Simulation summary

Within PBE+D3(BJ), triclinic AlGa2Li3SO5 (P1) (remark: doubtful: it includes the strain energy of another functional's geometry) is found to have a formation energy referenced to the C2/m phases of Li3Ga2AlO6 and Li3Ga2AlS6 of 91.59 meV atom⁻¹.

monoclinic AlGa2Li3S5O (Cm) was studied in WC, where its formation energy referenced to the C2/m phases of Li3Ga2AlO6 and Li3Ga2AlS6 equals 78.25 meV atom⁻¹.